Computed values

gaseous ZrCl3(StBu)⁻, doublet, anion of: (tert-butanethiolato)trichlorozirconium | ωB97X-D3(BJ) | maximum Hirshfeld net spin (α − β) at any one chlorine centre: 0.06 | Hirshfeld spin population on the tert-butanethiolato ligand: 0.11
borophosphosilicate glass (Si28B6P4O75, B:P:Si = 3:2:14), one triplet O2 molecule | transition-state theory on r2SCAN+rVV10 (remark: not checked against measurements; the glass is a bond-switching model; the search can miss sites where the gas takes an electron or reacts; uncertain by an order of magnitude or more; a real film may be far more permeable) | log10 of the permeability coefficient in mol/(m·s·Pa) at infinite dilution and 25 °C, median over 5 simulation cells: -23.6 | log10 of the permeability coefficient in mol/(m·s·Pa) at infinite dilution and 200 °C, median over 5 simulation cells: -20.4 | log10 of the permeability coefficient in mol/(m·s·Pa) at infinite dilution and 400 °C, median over 5 simulation cells: -18.7 | log10 of the permeability coefficient in mol/(m·s·Pa) at infinite dilution and 900 °C, median over 5 simulation cells: -16.9
wurtzite-phase Zn0.67Mg0.33O in which selenium occupies 8.33% of the anion positions, cell and ions relaxed to zero stress, single Zn32Mg16O44Se4 SQS cell | r2SCAN+rVV10 | unit-cell volume per cation site: 24.77 Å3 | c-to-a ratio: 1.598 | ū (cell-averaged internal parameter): 0.3822
gaseous AuMe(PH3), name: methyl(phosphine)gold | ωB97M-V without VV10//ωB97X-D3(BJ) | dipole moment: 4.55 D
InGaZnO4 quenched into the amorphous state at 270 K ps⁻¹, O atom (neighbours Ga at 1.87 Å (which has 5 O), In at 2.05 Å (5 O), In at 2.14 Å (6 O); 1.94 Å from the defect) at an O vacancy (charge +2; the missing O was bonded to 3 In; nearest metals In at 2.3 Å, In at 2.5 Å, In at 2.7 Å, In at 3.2 Å and Ga at 3.5 Å), 1 eV broadening applied, energy calibrant: measured ZnO peak | LAK with a full core hole on r2SCAN geometries (remark: not checked against measurements; a learned potential made the glass) | absolute height of the 1st of 4 peaks in the oxygen K-edge absorption spectrum: 0.78 Mb | O K-edge XANES peak height (absolute cross section, 2nd of 4 peaks): 0.66 Mb | O K-edge absorption cross section at the 3rd of 4 peaks: 0.89 Mb | O K-edge XAS peak cross-section (peak 4 of 4): 0.37 Mb
wurtzite-type AlN containing Ge at 18.8% of cation sites and charge-balancing cation vacancies at 6.25% of cation sites, 0 GPa, one Al36Ge9N48 quasirandom supercell, spatially uniform +P to −P switching through P6_3/mmc | HSE06 on r2SCAN+rVV10 geometries | computed energy band gap (at the transition state): 3.56 eV
SiO2/4H-SiC(11-20) interface with one nearby C atom replaced by Si, 3.7 Å inside the 4H-SiC as measured from interface 2, site with 4 bonds to Si | HSE06 (remark: one site in one model; includes a wider rearrangement of the stack; not converged with the cell's size; its depth differs with its charge; this method missed its lab check) | +4/+3 CTL referenced to the 4H-SiC VBM: 0.80 eV | energy of the 4H-SiC CBM above the +4/+3 transition level: 2.34 eV | +4/+3 trap level above the valence band edge of amorphous SiO2: 2.92 eV | (+4/+3) charge transition level below the CBM of amorphous SiO2: 4.55 eV | +3/+2 CTL referenced to the 4H-SiC VBM: 0.85 eV | energy of the 4H-SiC CBM above the +3/+2 transition level: 2.29 eV
hydroxylated (-111) surface of monoclinic HfO2 with 2.3 terminal and 2.3 bridging OH groups per nm², O atom (in H2HfO2; bonded to H and Hf) of the adsorbed product of the step O-H* + O-Hf(OH)3* → (O)2Hf(OH)2* + H2O (earlier: HfCl4 binds at O-H and loses Cl as HCl, then H2O replaces the grafted group's Cl with OH, releasing HCl (three times)), coverage = 0.76/nm2 | PBEsol ΔSCF on r2SCAN+rVV10 geometries (remark: its lab check passed, but had no case like this; the product may have lower forms) | O 1s binding energy (referenced to the vacuum level of the adsorbate-free surface, calibrated to one measured line): 537.13 eV | XPS chemical shift of O 1s from the substrate component: 1.78 eV
gallium antimonide, Mo_i defect | r2SCAN+rVV10 with HSE06 band edges (remark: a lower state may be missing) | q_min (lowest stable charge state): 0.00 e
Si(110):H with one H on every top-layer Si atom, after uptake of 3.2 HF per nm², reaction HF(g) → HF(surface, split or whole), 1.25 nm² surface cell | RPBE//r2SCAN+rVV10 (remark: r2SCAN+rVV10 missed its lab check on metals; a rebuilt layer, which a real surface needn't reach) | cumulative average reaction energy up to this coverage, starting from zero: -0.67 eV | mean reaction energy between 2.4 nm⁻² and this coverage: -0.70 eV
a Si dangling bond (backed by three O) with B in place of the Si near the interface of SiO2 on Si(110), 4.3 Å into the amorphous SiO2 from interface 2 | r²SCAN (remark: one site in one model; not checked against measurements) | passivation reaction energy (negative if exothermic) exchanging atoms with α-rhombohedral B and Si (Fermi level at mid-gap of Si): -1.45 eV
reaction TiI* → Ti* + I* on Si-terminated C54-TiSi2(111) precovered with 8.8 Si per nm², surface cell area 1.36 nm² | RPBE//rev-vdW-DF2 (remark: no saddle was found on the path) | peak energy of the proposed reaction pathway with respect to the adsorbed reactant: 0.93 eV | maximum energy along the proposed path relative to the separately adsorbed products: 0.20 eV | ΔE_max of the proposed path (covered − clean surface, gas-phase reference): 0.10 eV
shorted PbTiO3 FeCAP (P4mm phase, (001) orientation) with RuO2-terminated SrRuO3(001) on both sides, 17 cation planes thick, ending in PbO, cubic perovskite SrRuO3 strained to fit the film, abrupt single-domain model, with Sr in place of all the outermost cations at its top interface | PBEsol with a finer k-mesh on r2SCAN+rVV10 geometries (remark: not checked against measurements) | energy of the up-polarized state relative to the down-polarized state: -0.10 J m-2
W(110)/a-Al2O3/W(110) stack with 6.2 extra O atoms per nm², O atom (bonded to 1 Al at 1.80 Å and 2 W at 2.04 to 2.05 Å; 1.7 Å into the amorphous Al2O3 from the electrode's outer plane) in a stack | PBEsol ΔSCF on r2SCAN geometries (remark: atoms' shifts narrowly missed their lab check; one small model of the interface; the stack has a lower, rebuilt form; the oxide's binding energies are probably too high) | oxygen 1s photoelectron binding energy Eb below the Fermi level, calibrated to one experimental reference line: 530.98 eV
pristine W(110), reaction Hf(NMe2)4 → Hf(NMe2)3* + NMe2* (Hf(NMe2)4 = tetrakis(dimethylamido)hafnium) at a full inhibitor layer of methanesulfonic acid (bound by MeSO3H → CH3SO3* + ½ H2; 6.1 per nm²), 1.48 nm² supercell, gas pressure 10 Pa | transition-state theory on rev-vdW-DF2//r2SCAN+rVV10 (remark: not checked against measurements; an inhibitor lifts off the surface, over an unknown barrier; from a constrained structure, not a true saddle; includes a rearrangement of the surface; the final products' energy is unknown; the inhibitors move aside, over an unknown barrier; with estimated vibrations) | log₁₀ of the net reaction rate per surface site (s⁻¹) at 150 °C, side reactions ignored: -46.8 | log₁₀ of the net reaction rate per surface site (s⁻¹) at 250 °C, side reactions ignored: -39.2 | log₁₀ of the net reaction rate per surface site (s⁻¹) at 350 °C, side reactions ignored: -34.0
gaseous NbOBr2, name: dibromooxoniobium | ωB97M-V without VV10//ωB97X-D3(BJ) | dipole moment: 0.94 D
am-SiO2 with a surface OH concentration of 4.1 per nm², F atom (bonded to Hf; one of 4 alike) of intact adsorbed HfF4, coverage = 0.69/nm2 | HSE06 ΔSCF on r2SCAN+rVV10 geometries (remark: not checked against measurements; one small patch, and a learned potential made the glass; the surface is metastable, as it has a lower form) | F 1s binding energy shift relative to F bonded to Hf in gas-phase HfF4: -2.06 eV
[NbF5(OH)]⁻ in aqueous solution, oct., spin mult. 1 | ωB97M-V/SMD//B3LYP-D4 with 12 explicit outer waters | total IAO charge on the outer water molecules: -0.01 e
BaIn4Ir [Pmma, No. 51], relaxed using the r2SCAN functional, b the shortest axis and a the longest | HSE06 | product of bulk resistivity and electron mean free path for current along a, with constant mean free path: 30.0 ×10⁻¹⁶ Ω m² | ρλ along the b axis at constant λ: 20.8 ×10⁻¹⁶ Ω m² | ρλ along the c axis at constant λ: 38.8 ×10⁻¹⁶ Ω m² | ratio λ/⟨σ⟩ of mean free path to direction-averaged conductivity (constant λ): 28.0 ×10⁻¹⁶ Ω m²
bixbyite indium(III) oxide, Co_In defect, charge +1, spin 1/2, on the In site with 6 O at a mean 2.18 Å, about S6 symmetry, nucleus: In with 6 O at 2.14 to 2.23 Å, 6.35 Å from the atom with the most spin, mean of 6 alike | HSE06 (remark: the isotropic part lacks core polarization) | A_iso(¹¹⁵In): 1.59 MHz | anisotropic ¹¹⁵In hyperfine interaction constant b (A∥ = a + 2b): 0.07 MHz
am-Ga2O3, O atom (neighbours Ga at 1.84 Å (which has 4 O), Ga at 1.88 Å (4 O), Ga at 1.95 Å (5 O); 2.58 Å from the defect) at interstitial H (charge -1; as H on metal; nearest metals Ga at 1.6 Å, Ga at 2.5 Å, Ga at 2.6 Å, Ga at 2.8 Å and Ga at 3.7 Å) | HSE06 on r2SCAN geometries (remark: such values missed their lab check; a learned potential made the glass; usually not the lowest form at this charge; includes a lasting rearrangement of the glass) | ¹⁷O NMR quadrupolar coupling parameter C_Q: 6.45 MHz | EFG asymmetry parameter η: 0.36
first intermediate in the aqueous oxidation of the Si-As bond of Si(OH)3-AsH2 (a cluster model of arsenic-doped silicon) by peracetic acid, 3 further explicit waters, etchant at 1 mol/L, multistep oxidation; at this point: with the bond whole after the oxidant has split | B3LYP-D4/C-PCM | distance between the central Si and the leaving As: 2.431 angstrom
Cl substituting for Al at the Σ11 (113)[1-10] symmetric tilt grain boundary in L12 Al3Sc, one solute atom per 1.11 nm² | PBEsol (remark: not checked against measurements) | impurity segregation energy at the most favourable site with respect to a substitutional lattice site in bulk Al3Sc (negative = exothermic): -1.31 eV
gas-phase reaction SiH2I2 → SiI2 + H2 | RPBE//PBE0-D3(BJ) (remark: not checked against measurements) | enthalpy of reaction at 298 K: 103.6 kJ/mol
neon–magnesium neutral-atom pair in isolation, lowest-lying state found, unrestricted orbitals | scalar-relativistic r2SCAN | number of excess majority-spin electrons at a distance of 2.6 Å: 0.00 | number of excess majority-spin electrons at a distance of 2.8 Å: 0.00 | number of excess majority-spin electrons at a distance of 3 Å: 0.00 | number of excess majority-spin electrons at a distance of 3.25 Å: 0.00
SiO2 layer on the (1-100) surface of GaN, Si atom (bonded to 4 O at 1.58 to 1.63 Å; 5.9 Å into the amorphous SiO2 from the interface) in a stack | HSE06 ΔSCF (remark: atoms' shifts narrowly missed their lab check; one small model of the interface; the frozen core made Si's shifts 12% too large in test molecules) | EB − ⟨EB⟩ for Si 2p (average taken inside the amorphous SiO2): -0.03 eV
SrPtSi [P213], r2SCAN structure | r2SCAN with spin–orbit coupling + Boltzmann transport with a constant mean free path (remark: not checked against measurements) | transverse orbital magnetoresistance Δρ/ρ at Bλ = 100 T nm (averaged over three axes): 1.2 % | transverse orbital magnetoresistance Δρ/ρ at Bλ = 1000 T nm (averaged over three axes): 45 % | longitudinal orbital MR (three-axis average, field × mean free path = 100 T nm): 0.43 % | longitudinal orbital MR (three-axis average, field × mean free path = 1000 T nm): 6.8 %
the reaction SiClI3* → SiI3* + Cl* on Si-terminated tetragonal WSi2(112) | harmonic transition-state theory on optB88-vdW//rev-vdW-DF2 (remark: the same calculation in rev-vdW-DF2 missed its lab check on barriers; an adsorbate has partly split) | log₁₀ of the forward rate constant kf (s⁻¹) at 200 °C: 8.9 | log₁₀ of the forward rate constant kf (s⁻¹) at 300 °C: 9.5 | log₁₀ of the forward rate constant kf (s⁻¹) at 400 °C: 10.0
H interstitial in an amorphous In-Ga mixed oxide (In:Ga = 1:1 by moles of metal), sample-averaged value | DD-PBE0 + transition-state theory with r2SCAN prefactors (remark: a learned potential made the glass; the activation energy is too high, to judge by measurements) | diffusion activation energy of the defect (charge state +1, 100–400 °C): 1.45 eV
aqueous-phase deprotonation reaction [Ga(C2H7O7P2)(H2O)4]²⁺ → [Ga(C2H6O7P2)(H2O)4]⁺ + H⁺, ligand, in any protonation state: 1-hydroxyethane-1,1-diphosphonate | ωB97M-V/SMD//B3LYP-D4 with no outer waters and a literature proton hydration energy (remark: this method missed its lab check; the method's mean absolute error on like measurements is 4.1 log units) | acid dissociation exponent at 25 °C: -7.8 | standard reaction free energy ΔG° at 25 °C: -44.8 kJ/mol
amorphous In-Ga-Zn oxide (In:Ga:Zn = 2:1:3), O atom (bonded to 2 In and 2 Zn; 3.81 Å from the defect) at interstitial H (charge +1; as a hydroxyl; nearest metals Zn at 2.3 Å, Zn at 2.3 Å, Zn at 2.7 Å, Zn at 2.7 Å and Ga at 2.8 Å) | r²SCAN (remark: such values missed their lab check; a learned potential made the glass) | ¹⁷O NMR quadrupolar coupling parameter C_Q: -1.37 MHz | EFG asymmetry parameter η: 0.76
cobalt monosilicide [P213, No. 198], (310) facet, outer planes as cut: Co/Si/Si/Co at depths of 0.0/0.1/0.3/0.5 Å | optB88-vdW//rev-vdW-DF2 (remark: not checked against measurements) | surface energy σ: 2.05 J m-2